Computed values

bare MgO(100) surface, ordered monolayer of the sulfonic acid C10H5F17O3S (R-SO3H → RSO3* + H*, R = 1H,1H,2H,2H-perfluorodecyl, H* on a surface anion), 3.79 molecules/nm², 2 per cell | optB88-vdW on rev-vdW-DF2 geometries (remark: not checked against measurements) | per-molecule reaction energy ΔE_r (from the uncoated surface and gaseous reactant, ΔE_r < 0 favorable): -3.47 eV
aqueous-phase scission of the indium–arsenic bond in In(OH)₂(H₂O)-AsH₂ (a molecular model for InAs) by HCl, 3 additional explicit water molecules, 1 M preassociated etchant, incoming ligand binds to the metal first | DLPNO-CCSD(T)/CBS//B3LYP-D4 plus ωB97M-V/SMD solvation (remark: this method missed its lab check; in ωB97M-V/SMD it lies below a neighboring minimum, so is no barrier from that side; includes the metal's uptake of water; the metal may hold too few waters) | TS3 free energy vs. free reactants (In-As bond rupture, 25 °C): -25.6 kJ/mol
amorphous MgAl2O4, one triplet O2 molecule, at one cell's bottleneck, in a ring of 5 Al and 5 O atoms, centred 1.21 Å from the nearest atom of the undisturbed glass, closest contact O to Al 2.15 Å | transition-state theory on r2SCAN+rVV10 (remark: not checked against measurements; a learned potential made the glass; bonds of the glass change; the search can miss sites where the gas takes an electron or reacts; for the intact gas, which may also react with the glass; the gas is partly an ion, which semilocal DFT favours; a lower path may be missing; uncertain by an order of magnitude or more; a real film may be far more permeable) | cell-specific log10 permeability (mol/(m s Pa), dilute gas, T = 25 °C): -67.9 | cell-specific log10 permeability (mol/(m s Pa), dilute gas, T = 200 °C): -48.6 | cell-specific log10 permeability (mol/(m s Pa), dilute gas, T = 400 °C): -38.8
amorphous oxide with a metal composition of In:Ga:Zn = 4:2:3, Zn atom (bonded to 4 O; to 5 O without the defect; 1.92 Å from the defect) at an O vacancy (charge 0; the missing O was bonded to 1 In, 1 Ga and 1 Zn; nearest metals Ga at 1.7 Å, Zn at 1.9 Å, In at 2.4 Å, Zn at 3.0 Å and Zn at 3.5 Å) | DFT-r2SCAN (remark: not checked against measurements; a learned potential made the glass; with the core hole its sign may differ) | initial-state Zn 1s core-level binding energy shift relative to the Zn average in the defect-free film: -0.14 eV | initial-state chemical shift of the Zn 1s XPS binding energy from the same atom's defect-free value: 0.60 eV
Ru(acac)2(CO)2 adsorbed on Ru(10-15) precovered with 1.2 acac per nm², 1.69 nm² cell, acac: acetylacetonate | RPBE//rev-vdW-DF2 (remark: the same calculation in rev-vdW-DF2 missed its lab check on clean surfaces) | adsorption energy, with more negative values meaning stronger binding: 1.72 eV
silicon vacancy close to the interface between a SiO₂ overlayer and 4H-SiC(11̄00), at a depth of 3.7 Å in the 4H-SiC from interface 1, site bound to 4 C | DFT-HSE06 (remark: one site in one model; the defect moves or rebonds away from this site; this method missed its lab check) | ε(+2/+1) − E_VBM, 4H-SiC: 1.19 eV | +2/+1 transition level below the CBM of 4H-SiC: 1.94 eV | defect level (+2/+1) above E_V of a-SiO₂: 3.35 eV | E_c − E(+2/+1), amorphous SiO₂: 4.12 eV | ε(+1/0) − E_VBM, 4H-SiC: 1.97 eV | +1/0 transition level below the CBM of 4H-SiC: 1.16 eV
amorphous oxide with a metal composition of In:Ga:Zn = 3:2:1, Ga atom (bonded to 4 O; 2.56 Å from the defect) at interstitial H (charge -1; as a hydroxyl; nearest metals Ga at 2.3 Å, Ga at 2.6 Å, Zn at 2.6 Å, Ga at 2.7 Å and In at 2.9 Å) | LAK on r2SCAN geometries (remark: such values missed their lab check; a learned potential made the glass; it may ionize in a larger cell; metals trap two of the electrons, and in HSE06 such forms are almost never as stable as charge +1) | ⁷¹Ga quadrupole coupling constant (C_Q): -23.8 MHz
α-cristobalite SiO₂(101) surface with 4.9 single silanol groups per nm², band of the bend of OH bonded to Hf and Si (mixed with the bend of OH bonded to Hf; Hf-O stretch of OH bonded to Hf; the lower in wavenumber of 2 such; 2 modes per cell) at the reacting site before the step Hf-O-H* + SiMe3(NMe2) → Hf-O-SiMe3* + HNMe2 (earlier: HfCl4 binds at O-H and loses Cl as HCl, then H2O replaces the grafted group's Cl with OH, releasing HCl (three times)), computational cell 1.6 nm² in area | DFT-PBEsol (remark: not checked against measurements; less sure, as it couples to atoms that were held; rough, from few k-points) | I_IR per cell (in-plane, x + y): 290 km/mol